DFT results

compound & case & functional & remark & E$_{ad}$ (negative values indicate attraction to the surface) [eV] \\
\hline
VCp2 adsorbed on α-cristobalite SiO2(101) with 4.9 single silanols per nm² & coverage 0.61 per nm², intact & ωB97M-V//r²SCAN+rVV10 & the same calculation in r2SCAN+rVV10 missed its lab check & -0.74 \\